ordered Hf0.5Zr0.5O2 (Pc), hydrogen-aluminum pair (H_i–Al_Hf), ordered phase of the alloy, minimum-energy defect configuration at each q; r2SCAN (remark: not checked against measurements); Ω_rel at q = 0: -0.7 Å^3; dE_f/dε for biaxial strain in the (001) plane, tension positive, q = 0: 30 meV/%; dE_f/dε (uniaxial stress ∥ [100], tensile ε > 0, q = 0): -55 meV/%
F⁻-mediated splitting of Ge(SiH3)2(OH)-SiH3 (SiGe model cluster) at its Ge–Si bond under aqueous conditions, 3 extra explicit H2O, [etchant] = 1 M, associative pathway; r2SCAN-D4/SMD//B3LYP-D4 (remark: this method missed its lab check; the change with temperature is unreliable; ωB97M-V's barriers for Ge and SiGe are far above those from measured etch rates); log10 k (Eyring, per bond, k in s⁻¹, 80 °C, 1 M etchant): -9.6